Calculated properties

a-InGaZnO (In:Ga:Zn = 3:1:2) with one O atom replaced by N by HSE06 (relaxed in HSE06) (remark: a learned potential made the glass; not checked against measurements, and a related check on crystals missed) → standard deviation over sites of the effective correlation energy U 0.90 eV
substitutional N at the O site in low-density amorphous InGaZnO4 (ρ = 5.24 g/cm³) by HSE06 (remark: a learned potential made the glass; not checked against measurements, and a related check on crystals missed; a single hole may be bound too weakly) → standard deviation over sites of the effective correlation energy U 0.55 eV
amorphous Ga2O3 containing an O_i defect by HSE06 (relaxed in HSE06) (remark: a learned potential made the glass; not checked against measurements, and a related check on crystals missed) → standard deviation over sites of the effective correlation energy U 0.35 eV
N on O's site in amorphous In-Ga-Zn oxide (In:Ga:Zn = 5:1:6) by HSE06 (remark: a learned potential made the glass; not checked against measurements, and a related check on crystals missed; a single hole may be bound too weakly) → standard deviation over sites of the effective correlation energy U 0.52 eV
a-InGaZnO (In:Ga:Zn = 3:1:1) with one O atom replaced by N by HISS (remark: a learned potential made the glass; not checked against measurements, and a related check on crystals missed; a single hole may be bound too weakly) → standard deviation over sites of the effective correlation energy U 0.54 eV
N on O's site in amorphous In-Zn oxide (In:Zn = 1:2) by r²SCAN (remark: a learned potential made the glass; not checked against measurements, and a related check on crystals missed; a single hole may be bound too weakly) → standard deviation over sites of the effective correlation energy U 0.41 eV